Simulation summary

PBE run on ZrTiO4 (space group Cmmm), -1.6% biaxial strain in the (100) plane finished: longest O–neighbour distance in the first coordination sphere = 2.093 Å, out-of-plane strain ε⊥ for the (100) orientation = 0.745 %
PBEsol run on Nb₂O₅ (diniobium pentoxide) (space group Pmm2, #25) finished: longest O–neighbour distance in the first coordination sphere = 2.127 Å
PBEsol run on Ta₃NbO₁₀ (space group Pm, #6), P = 10 GPa finished: longest O–neighbour distance in the first coordination sphere = 2.176 Å, dilatation ΔV/V = -4.278 %
PBEsol run on HfTi₂VO₈ (space group Pmmm, #47), -3% uniaxial deformation along [001] finished: longest O–neighbour distance in the first coordination sphere = 2.029 Å, strain averaged over the two transverse directions = 0.429 %
PBE run on TiIrO4 (space group Pmmm), +1% uniaxial strain along [010] finished: longest O–neighbour distance in the first coordination sphere = 2.016 Å, strain averaged over the two transverse directions = -0.153 %
PBE run on CdCoO2 (space group Pmmm) finished: longest O–neighbour distance in the first coordination sphere = 2.293 Å
PBE run on NbMoO₅ (space group Amm2, #38), P = 2 GPa finished: longest O–neighbour distance in the first coordination sphere = 2.089 Å, dilatation ΔV/V = -1.101 %
PBE run on GeSiO₄ (space group Cmmm, #65), +0.5% uniaxial deformation along [100] finished: longest O–neighbour distance in the first coordination sphere = 1.958 Å, strain averaged over the two transverse directions = -0.055 %